DFT results

Q: What does r2SCAN give for PdMgSrSi2 [I-4m2]?
A: The unit-cell parameter a is 4.274 Å and the c-axis length is 10.83 Å.

Q: What does optPBE-vdW give for Zr3TeSe2 [R32]?
A: The K0 is 105 GPa.